First-principles data

[r²SCAN] tetragonal ZrNi2Au intermetallic (space group I-4m2, no. 119): occupation n_4d per Zr atom = 3.2, mean energy of the filled zirconium 4d states measured from the Fermi level = -3.12 eV, occupation n_3d per Ni atom = 8.9, mean energy of the filled nickel 3d states measured from the Fermi level = -1.85 eV, occupation n_5d per Au atom = 9.5, mean energy of the filled gold 5d states measured from the Fermi level = -5.77 eV
[r²SCAN] triclinic Rb2SiP4O13 (space group P-1, no. 2): effective mass of electrons (16° from the normal to the a–c plane) = 0.50 m0, me* at 19° from c = 0.53 m0, conduction-band effective mass at 4° from the a axis = 0.55 m0